r2SCAN gives Al substituting for Mg (Al(Mg)) in tetragonal MgNi4P2 (P4_2/mnm) (site fraction 1/4) a density of states within about 0.4 eV of the Fermi level of 0.505 states/eV per atom.